Computed values

Crystal, Symmetry, Theory, L* value, "CIELAB a* (+ red, − green)", Yellowness (b*), C*ab
tetragonal Hf8Mg, "I4/mmm, #139", r²SCAN, 79, 3, 3, 4
tetragonal NiRh2Sn, "I4/mmm, #139", r²SCAN, 82, 0.00, 5, 5
orthorhombic Au2GeMg5, "Pbam, #55", r²SCAN, 86, 1, 0.00, 1
orthorhombic CaIrSr2, "Pnma, #62", r²SCAN, 75, 0.00, 2, 2
cubic AsBi3Ga4, "P-43m, #215", r2SCAN+rVV10, 70, 0.00, -1, 1
hexagonal AlAuCa, "P-62m, #189", r²SCAN, 79, -8, 0.00, 8
FrGaGe, P-6m2, r²SCAN, 62, 1, -8, 8
tetragonal CuIn2Se4, "I-4, #82", r2SCAN+rVV10, 53, -3, -14, 14